Calculated properties

With r2SCAN meta-GGA, we obtain for Sc4ZrN2 (space group R-3m, #166) (remark: the magnetic order is undecided) a maximum magnetic moment on an individual atom of 0.53 μ_B, a magnetization of 0.14 T, an unsigned degree of spin polarisation at E_F of 8 % and a magnetic energy difference ΔE = E_other − E_FM (lowest-energy other order) of 0.0 meV per magnetic atom.
Calculations on WFe3Co8Ga4 (space group P4/mmm, #123) with r2SCAN meta-GGA yield a maximum magnetic moment on an individual atom of 3.05 μ_B, a magnetization of 1.11 T, an unsigned degree of spin polarisation at E_F of 76 % and a magnetic energy difference ΔE = E_other − E_FM (lowest-energy other order) of 63 meV per magnetic atom.
Calculations on Mn4Si3 (space group R-3, #148) with r2SCAN meta-GGA yield a maximum magnetic moment on an individual atom of 3.28 μ_B, a magnetization of 1.35 T, an unsigned degree of spin polarisation at E_F of 4 % and a magnetic energy difference ΔE = E_other − E_FM (lowest-energy other order) of 53 meV per magnetic atom.
With r2SCAN meta-GGA, we obtain for Th4Mn2Ni8Be3Si3As4N4 (space group I4/mmm, #139) a maximum magnetic moment on an individual atom of 3.84 μ_B, a magnetization of 0.00 T, an unsigned degree of spin polarisation at E_F of 0.00 % and a magnetic energy difference ΔE = E_other − E_FM (lowest-energy other order) of -496 meV per magnetic atom.
With r²SCAN+U, we obtain for CdGaMoO4 (space group R3m) (remark: the magnetic order is undecided) a maximum magnetic moment on an individual atom of 1.85 μ_B, a magnetization of 0.40 T and a magnetic energy difference ΔE = E_other − E_FM (lowest-energy other order) of -0.1 meV per magnetic atom.
Calculations on FeNi5Ge3 (space group Pnma, #62) with r2SCAN meta-GGA yield a maximum magnetic moment on an individual atom of 2.44 μ_B, a magnetization of 0.00 T, an unsigned degree of spin polarisation at E_F of 0.00 % and a magnetic energy difference ΔE = E_other − E_FM (lowest-energy other order) of -26.9 meV per magnetic atom.
Calculations on AgCo2O4 (space group C2/m) with HSE06 hybrid DFT (remark: the magnetic order is undecided) yield a maximum magnetic moment on an individual atom of 0.58 μ_B, a magnetization of 0.17 T and a magnetic energy difference ΔE = E_other − E_FM (lowest-energy other order) of 0.0 meV per magnetic atom.
With r2SCAN meta-GGA, we obtain for Ti5Ge (space group C2/m, #12) (remark: the magnetic order is undecided) a maximum magnetic moment on an individual atom of 0.60 μ_B, a magnetization of 0.00 T, an unsigned degree of spin polarisation at E_F of 0.00 % and a magnetic energy difference ΔE = E_other − E_FM (lowest-energy other order) of -2 meV per magnetic atom.
Calculations on MgNiGe3As4 (space group P3m1, #156) with r²SCAN+rVV10 (remark: the magnetic order is undecided) yield a maximum magnetic moment on an individual atom of 0.42 μ_B, a magnetization of 0.00 T, an unsigned degree of spin polarisation at E_F of 1 % and a magnetic energy difference ΔE = E_other − E_FM (lowest-energy other order) of 3 meV per magnetic atom.
Calculations on MnTi2GeO6 (space group R3) with r²SCAN+U yield a maximum magnetic moment on an individual atom of 4.30 μ_B, a magnetization of 0.00 T and a magnetic energy difference ΔE = E_other − E_FM (lowest-energy other order) of -6 meV per magnetic atom.
Calculations on NdFeTe3 (space group Pnma, #62) with r²SCAN+rVV10 (remark: 4f moments left out; the magnetic order is undecided) yield a maximum magnetic moment on an individual atom of 3.06 μ_B, a magnetization of 0.27 T, an unsigned degree of spin polarisation at E_F of 69 % and a magnetic energy difference ΔE = E_other − E_FM (lowest-energy other order) of 1 meV per magnetic atom.
With r²SCAN+rVV10, we obtain for CsFeSe2 (space group C2/c, #15) a maximum magnetic moment on an individual atom of 3.49 μ_B, a magnetization of 0.00 T and a magnetic energy difference ΔE = E_other − E_FM (lowest-energy other order) of -390 meV per magnetic atom.
Calculations on Co4Pt5Sb (space group P4/m, #83) with r2SCAN meta-GGA yield a maximum magnetic moment on an individual atom of 2.16 μ_B, a magnetization of 0.76 T, an unsigned degree of spin polarisation at E_F of 47 % and a magnetic energy difference ΔE = E_other − E_FM (lowest-energy other order) of 15 meV per magnetic atom.
With r²SCAN+rVV10, we obtain for Cu2SnO5 (space group C2/c, #15) a maximum magnetic moment on an individual atom of 0.89 μ_B and a magnetization of 0.00 T.
With r²SCAN+rVV10, we obtain for Cr2GeTe3 (space group P21/m, #11) (remark: the magnetic order is undecided) a maximum magnetic moment on an individual atom of 3.52 μ_B, a magnetization of 0.50 T and an unsigned degree of spin polarisation at E_F of 79 %.
Calculations on TiRu3O6 (space group P-1, #2) with r²SCAN+U yield a maximum magnetic moment on an individual atom of 0.91 μ_B, a magnetization of 0.00 T and an unsigned degree of spin polarisation at E_F of 2 %.
With r2SCAN meta-GGA, we obtain for ScTa6Ge (space group Pm) (remark: the magnetic order is undecided) a maximum magnetic moment on an individual atom of 0.06 μ_B, a magnetization of 0.01 T, an unsigned degree of spin polarisation at E_F of 1 % and a magnetic energy difference ΔE = E_other − E_FM (lowest-energy other order) of 0.0 meV per magnetic atom.
Calculations on Ba2LuO5 (space group P-1, #2) with r2SCAN meta-GGA (remark: the magnetic order is undecided) yield a maximum magnetic moment on an individual atom of 0.30 μ_B, a magnetization of 0.00 T and a magnetic energy difference ΔE = E_other − E_FM (lowest-energy other order) of -1 meV per magnetic atom.
Calculations on LiMn2RhPt2 (space group P4/mmm) with r2SCAN meta-GGA yield a maximum magnetic moment on an individual atom of 3.89 μ_B, a magnetization of 0.00 T, an unsigned degree of spin polarisation at E_F of 0.00 % and a magnetic energy difference ΔE = E_other − E_FM (lowest-energy other order) of -197 meV per magnetic atom.
Calculations on Ba2V2O5 (space group P4/mmm, #123) with r2SCAN meta-GGA yield a maximum magnetic moment on an individual atom of 1.27 μ_B, a magnetization of 0.00 T, an unsigned degree of spin polarisation at E_F of 0.00 % and a magnetic energy difference ΔE = E_other − E_FM (lowest-energy other order) of -39 meV per magnetic atom.
Calculations on AlRuO4 (space group P-421m, #113) with r2SCAN meta-GGA yield a maximum magnetic moment on an individual atom of 1.41 μ_B, a magnetization of 0.00 T and a magnetic energy difference ΔE = E_other − E_FM (lowest-energy other order) of -139 meV per magnetic atom.
Calculations on Ir2AsO5 (space group P2/m, #10) with r²SCAN+rVV10 yield a maximum magnetic moment on an individual atom of 0.20 μ_B, a magnetization of 0.00 T, an unsigned degree of spin polarisation at E_F of 0.00 % and a magnetic energy difference ΔE = E_other − E_FM (lowest-energy other order) of -11 meV per magnetic atom.
With r²SCAN+rVV10, we obtain for Cr2IrSe5 (space group C2/c) a maximum magnetic moment on an individual atom of 2.74 μ_B, a magnetization of 0.38 T, an unsigned degree of spin polarisation at E_F of 9 % and a magnetic energy difference ΔE = E_other − E_FM (lowest-energy other order) of 31 meV per magnetic atom.
Calculations on Au2RuO5 (space group Pmma, #51) with r2SCAN meta-GGA yield a maximum magnetic moment on an individual atom of 0.48 μ_B, a magnetization of 0.00 T, an unsigned degree of spin polarisation at E_F of 0.00 % and a magnetic energy difference ΔE = E_other − E_FM (lowest-energy other order) of -16 meV per magnetic atom.
Calculations on CdFeInTiO6 (space group Pmn21, #31) with r²SCAN+U yield a maximum magnetic moment on an individual atom of 3.87 μ_B, a magnetization of 0.00 T and a magnetic energy difference ΔE = E_other − E_FM (lowest-energy other order) of -161 meV per magnetic atom.
Calculations on TiW2O7 (space group I-4m2, #119) with HSE06+D3 yield a maximum magnetic moment on an individual atom of 0.24 μ_B and a magnetization of 0.04 T.
With r²SCAN+U, we obtain for ZnFeScO4 (space group P4122, #91) a maximum magnetic moment on an individual atom of 4.01 μ_B, a magnetization of 0.00 T and a magnetic energy difference ΔE = E_other − E_FM (lowest-energy other order) of -5.9 meV per magnetic atom.
With r2SCAN meta-GGA, we obtain for Zr2Nb4Mn12Ga9C9 (space group C2/m, #12) a maximum magnetic moment on an individual atom of 2.46 μ_B, a magnetization of 0.00 T, an unsigned degree of spin polarisation at E_F of 0.00 % and a magnetic energy difference ΔE = E_other − E_FM (lowest-energy other order) of -21 meV per magnetic atom.
Calculations on Ta3Fe2Si (space group Cmcm, #63) with r2SCAN meta-GGA (remark: the magnetic order is undecided) yield a maximum magnetic moment on an individual atom of 1.94 μ_B, a magnetization of 0.00 T, an unsigned degree of spin polarisation at E_F of 0.00 % and a magnetic energy difference ΔE = E_other − E_FM (lowest-energy other order) of -4 meV per magnetic atom.
Calculations on Bi2WTe5 (space group P3, #143) with r²SCAN+rVV10 (remark: the magnetic order is undecided) yield a maximum magnetic moment on an individual atom of 0.22 μ_B, a magnetization of 0.00 T, an unsigned degree of spin polarisation at E_F of 3 % and a magnetic energy difference ΔE = E_other − E_FM (lowest-energy other order) of 0.0 meV per magnetic atom.
Calculations on LaLuMn4Ge4 (space group P4/mmm, #123) with r2SCAN meta-GGA yield a maximum magnetic moment on an individual atom of 3.56 μ_B, a magnetization of 0.00 T, an unsigned degree of spin polarisation at E_F of 0.00 % and a magnetic energy difference ΔE = E_other − E_FM (lowest-energy other order) of -106 meV per magnetic atom.
With r2SCAN meta-GGA, we obtain for V7CrGa4N4 (space group Pm) (remark: the magnetic order is undecided) a maximum magnetic moment on an individual atom of 2.20 μ_B, a magnetization of 0.00 T and an unsigned degree of spin polarisation at E_F of 0.00 %.